First-principles data

[GGA-PBEsol] GeZr2O6 in I4/mmm: enthalpy of formation = -2.6 eV/atom
[r2SCAN+rVV10] yttrium iron boride (YFe₂B₂) in I4/mmm, No. 139: total magnetic moment per atom = 0.4 μB/atom
[HSE06@PBE] zirconium(IV) silicate (ZrSiO₄) in R3̄m, No. 166: calculated Eg^dir = 5.501 eV
[PET-OMat-S (machine-learned potential)] zirconium titanium nickel silicide (ZrTiNi₂Si₄) in Pm, No. 6, +3% biaxial strain in the (010) plane: volume = 14 Å3/atom
[SevenNet-l3i5 (machine-learned potential)] cadmium metasilicate (CdSiO₃) in C2/m, No. 12: enthalpy of formation = -1.9 eV/atom [measured: CdSiO3 (phase not stated): formation enthalpy -1189 kJ/mol (298 K)]
[GGA-PBEsol] wurtzite GaN in P63mc, at 12 GPa: static εr = 10 [measured: GaN (P63mc) at ambient pressure: static permittivity 9 (300 K)]
[DFT-LDA] TaWSSe3 in P3m1, -1% uniaxial strain along [11-20]: electronic density of states near the Fermi level (within about 0.2 eV) = 0.451 states/eV per atom
[DFT-LDA] indium gallium nitride (InGaN₂) in P3m1, No. 156 (remark: without LO-TO splitting): highest Γ-point phonon frequency = 663 1/cm
[DFT-LDA] delafossite CuScO₂ in R3̄m, No. 166, at 3 GPa: electron effective mass = 0.63 m₀
[DFT-LDA] RhCo₂ intermetallic in C2/m, No. 12 (remark: doubtful: it includes the strain energy of another functional's geometry): enthalpy of formation = 0.1 eV/atom
[PET-OMat-S+D3(BJ) (machine-learned potential)] ZrTiS2Se2, sheet, +1% uniaxial strain in its plane, at right angles to a shortest lattice vector: strain energy = 0.778 meV per atom, σ2D (uniaxial, tensile positive) = 0.669 N/m
[GGA-PBE] cubic K2ReBr6 in Fm-3m, +2% biaxial strain in the (111) plane (remark: not the ground state): total magnetic moment per atom = 0.3 μB/atom
[r²SCAN] scandium iron telluride (Sc₆FeTe₂) in P6̄2m, No. 189: electronic density of states near the Fermi level (within about 0.2 eV) = 1.020 states/eV per atom
[GGA-PBEsol] BaSrHf2O6 in P4/mmm, +2% biaxial strain in the (100) plane (remark: doubtful): reciprocal of the direction-averaged inverse hole effective mass = 1.224 m₀, strain energy = 12.75 meV per atom
[GGA-PBEsol] InAlO3 in Imma: compression modulus = 197 GPa
[PET-OMat-S (machine-learned potential)] Ni₃CoGeSi₃ in Pm, No. 6: enthalpy of formation = -0.4 eV/atom
[PBE+D3(BJ)] VAsO5 in Pmn21, -1.5% biaxial strain in the (001) plane: largest O–ligand distance in the first coordination shell = 2.036 Å, out-of-plane strain ε⊥ for the (001) orientation = 1.413 %
[GGA-PBE] CoMnAs2 in Pmn21, at 8 GPa: electronic density of states near the Fermi level (within about 0.2 eV) = 0.765 states/eV per atom, spin polarisation of the electronic states near the Fermi level = -65.07 %, largest local spin magnetic moment μ_spin = 1.175 μ_B
[MACE-MPA-0+D3(BJ) (machine-learned potential)] GeSiO4 in Imm2: volume = 19 Å3/atom
[GGA-PBEsol] stannic selenide (SnSe₂), 2D form: CBM depth below vacuum = 5.2 eV
[GGA-PBE] CoFe intermetallic in C2/m, No. 12: electronic density of states near the Fermi level (within about 0.2 eV) = 0.873 states/eV per atom, spin polarisation of the electronic states near the Fermi level = -65.76 %, largest local spin magnetic moment μ_spin = 2.588 μ_B [measured: Fe0.5Co0.5 (B2, Pm-3m): ordered moment 3 μB (for Fe, ordered alloy, approximate value, polarised neutron diffraction)]
[PET-OMAD-S (machine-learned potential)] GeSSe in Cc, No. 9: enthalpy of formation = -0.3 eV/atom
[r²SCAN] lead magnesium iron oxide (Pb₂MgFeO₄) in Pmmm, No. 47: electronic density of states near the Fermi level (within about 0.2 eV) = 0.171 states/eV per atom, spin polarisation of the electronic states near the Fermi level = -17.22 %, largest local spin magnetic moment μ_spin = 3.185 μ_B
[r²SCAN] Au5Cu3Sn8 in C2/m, +0.75% biaxial strain in the (001) plane: volume = 21 Å3/atom
[LDA (VWN)] lead zirconium oxide (PbZrO₃) in Pnma, No. 62: calculated Eg^dir = 2.620 eV
[GGA-PBEsol] PtCs₂I₃F₃ in Fmm2, No. 42 (remark: doubtful: the gap is so narrow that the bands may be inverted): electron effective mass = 0.21 m₀
[GGA-PBEsol] barium hafnium oxide (BaHf₃O₆) in R32, No. 155, on the lattice of BaTi3O6: mean nearest-neighbour distance = 2.042 Å, average first-shell bond length around the Hf site = 2.010 Å
[GGA-PBE] strontium cobalt oxide (SrCo₂O₃) in Cmmm, No. 65, +0.8% biaxial strain in the (010) plane: electronic density of states near the Fermi level (within about 0.2 eV) = 0.884 states/eV per atom, spin polarisation of the electronic states near the Fermi level = -71.09 %, largest local spin magnetic moment μ_spin = 1.526 μ_B, strain energy = 0.553 meV per atom, average in-plane stress (σxx + σyy)/2 (tensile > 0) = 1.214 GPa
[GGA-PBEsol] Na₆PBi in P6̄m2, No. 187: length of lattice vector a = 5.182 Å, unit cell dimension c = 9.203 Å, ρ = 2.932 g/cc, mean nearest-neighbour distance = 2.945 Å, smallest first-neighbour distance of bismuth = 2.992 Å, largest Bi–ligand distance in the first coordination shell = 3.434 Å
[rVV10] Cd₂SSe in P4/nmm, No. 129: volume = 23 Å3/atom
[GGA-PBEsol] Ni₄RhMnMg₂C₂ in I4/mmm, No. 139 (remark: not the ground state): density of states at the Fermi level = 0.586 states/eV per atom, spin polarisation of the electronic states near the Fermi level = 8.95 %
[GFN1-xTB (tight binding)] In2PAs in P-4m2: arithmetic mean of the Voigt and Reuss shear moduli = 18.89 GPa, polycrystalline Young's modulus (Hill) = 51.32 GPa, elastic stiffness constant C11 = 90.83 GPa, elastic stiffness constant C12 = 39.17 GPa, elastic stiffness constant C13 = 51.42 GPa, elastic stiffness constant C33 = 77.10 GPa